crystal; space group; system; method; lattice constant a [Å]; lattice constant b [Å]; lattice constant c [Å]; mean distance from the doped site to its 4 nearest neighbours [Å]; change in volume per atom [%]
Hg3ZnSeTe3; Pmm2; Sb substituting for Hg (next to 2 Se and 2 Te), 1 in 12; r2SCAN; 4.551; 9.026; 6.393; 2.903; 1.937